Computed values

According to HISS, In5N3P2 in R-3m has a volume per atom of 15 Å3/atom. According to HSE06, Ba2AgPO6 in I4/m has a volume per atom of 13 Å3/atom. At the HSE06+D3(BJ) level, Ti2CCl2 in P-3m1 shows a volume per atom of 15 Å3/atom. At the HSE06 level, BaLaZn2Sn2 in P-3m1 shows a volume per atom of 29 Å3/atom. At the r²SCAN level, the Li-Ru-Ga compound Li2RuGa3 in R-3m shows a volume per atom of 16 Å3/atom. According to r²SCAN, ordered BaMg2PSb0.5As0.5 in I4mm has a volume per atom of 30 Å3/atom. According to GGA-PBEsol, ordered CoPSe0.25S0.75 in R3 (-1.2% biaxial strain in the (10-10) plane) has a volume per atom of 13 Å3/atom. At the MACE-MPA-0 (machine-learned potential) level, ordered Ta0.5Nb0.5C in Pmmn shows a volume per atom of 11 Å3/atom. According to r²SCAN, In2GaNSb2 in P3m1 (+1.5% biaxial strain in the (11-20) plane) has a volume per atom of 26 Å3/atom. According to GGA-PBEsol, TaV2SiC4 in P3m1 (-2% biaxial strain in the (10-10) plane) has a volume per atom of 11 Å3/atom. At the vdW-DF3-opt1 level, the indium bismuth oxide InBiO4 in Cmmm (+1.5% biaxial strain in the (001) plane) shows a volume per atom of 14 Å3/atom. At the HSE06 level, PtAuAgIn in P42/mmc shows a volume per atom of 18 Å3/atom. According to HSE06, ordered Sn0.25Ge0.5Si0.25O2 in C2/m has a volume per atom of 9 Å3/atom. According to HSE06, LaIrGeN in P4/nmm has a volume per atom of 17 Å3/atom. At the rVV10 level, CoSF in P3m1 shows a volume per atom of 14 Å3/atom. At the MACE-MPA-0 (machine-learned potential) level, AgSO4 in I-4 (remark: doubtful: it relaxed to a cell whose proportions differ from the given one's by over 8%) shows a volume per atom of 16 Å3/atom. At the r2SCAN-L level, the strontium gold silicide Sr2Au3Si in R-3m shows a volume per atom of 23 Å3/atom. At the GGA-PBEsol level, ordered Sn0.9Si0.1 in I-4 shows a volume per atom of 33 Å3/atom. At the mBEEF level, the sodium lanthanum sulfide NaLaS2 in R-3m shows a volume per atom of 25 Å3/atom. According to PBEsol+D3(BJ), NaBaSF in P4/nmm has a volume per atom of 21 Å3/atom. At the SCAN0 level, Sc3AlN4 in Cmmm shows a volume per atom of 11 Å3/atom. At the HSE06 level, the Mn-Pb compound MnPb2 in I4/mcm (remark: not the ground state) shows a volume per atom of 26 Å3/atom. According to MACE-MPA-0 (machine-learned potential), Rb2RuO2Cl4 in I4/mmm has a volume per atom of 30 Å3/atom. According to SevenNet-0 (machine-learned potential), Ca2MgRh2 in Immm (remark: doubtful: it relaxed to a cell whose proportions differ from the given one's by over 8%) has a volume per atom of 22 Å3/atom.